Computed values

amorphous InGaZnO4 of low density (4.75 g/cm³), O atom (bonded to 2 In and 1 Zn at 1.84 to 2.05 Å), defect-free, quenched sample 1 by r2SCAN meta-GGA (remark: such values missed their lab check; a learned potential made the glass) => ¹⁷O NMR quadrupolar coupling parameter C_Q 4.09 MHz, EFG asymmetry parameter η 0.45